isolated slab with 8 metal-atom layers built from bulk P21/c Hf0.5Zr0.5O2 in the (011) orientation, Hf planes alternating with Zr planes, H2O coverage: 4 per 38 Å² cell on each face by r²SCAN+rVV10 (remark: not checked against measurements; some molecules are loosely bound and turn easily; sensitive to the arrangement of H) → interlayer spacing between cation layers 1 and 2 (numbered from the surface with the higher vacuum level) 1.582 Å, interlayer spacing between cation layers 2 and 3 (numbered from the surface with the higher vacuum level) 2.125 Å, interlayer spacing between cation layers 3 and 4 (numbered from the surface with the higher vacuum level) 1.564 Å, interlayer spacing between cation layers 4 and 5 (numbered from the surface with the higher vacuum level) 2.135 Å, interlayer spacing between cation layers 5 and 6 (numbered from the surface with the higher vacuum level) 1.565 Å, interlayer spacing between cation layers 6 and 7 (numbered from the surface with the higher vacuum level) 2.122 Å
free-standing (112) slab of tetragonal (P42/nmc) HfO2 with 8 cation layers, hkl in the 3.6 × 3.6 × 5.2 Å cell setting, NH-for-O substitution at 1 per 36 Å² on each face by r²SCAN+rVV10 (remark: not checked against measurements; it may have no barrier to the lower form; only metastable) → mean interplanar spacing of cation planes 1 and 2 over both film surfaces, indexed from each surface inwards 1.545 Å, mean interplanar spacing of cation planes 2 and 3 over both film surfaces, indexed from each surface inwards 1.948 Å, mean interplanar spacing of cation planes 3 and 4 over both film surfaces, indexed from each surface inwards 1.767 Å, mean interplanar spacing of cation planes 4 and 5 over both film surfaces, indexed from each surface inwards 1.843 Å
isolated slab with 8 metal-atom layers built from bulk P21/c ZrO2 in the (011) orientation, pristine surfaces, ε_biaxial = -3% by r²SCAN+rVV10 (remark: not checked against measurements) → mean interplanar spacing of cation planes 1 and 2 over both film surfaces, indexed from each surface inwards 1.522 Å, mean interplanar spacing of cation planes 2 and 3 over both film surfaces, indexed from each surface inwards 2.143 Å, mean interplanar spacing of cation planes 3 and 4 over both film surfaces, indexed from each surface inwards 1.649 Å, mean interplanar spacing of cation planes 4 and 5 over both film surfaces, indexed from each surface inwards 2.143 Å
freestanding (001)-oriented brookite (Pbca) TiO2 film 6 cation layers thick, indexed with a = 9.2 Å, b = 5.4 Å, c = 5.1 Å, coverage of 7 H2O per 50 Å² on each surface by r²SCAN+rVV10 (remark: not checked against measurements) → mean interplanar spacing of cation planes 1 and 2 over both film surfaces, indexed from each surface inwards 2.554 Å, mean interplanar spacing of cation planes 2 and 3 over both film surfaces, indexed from each surface inwards 2.565 Å, mean interplanar spacing of cation planes 3 and 4 over both film surfaces, indexed from each surface inwards 2.557 Å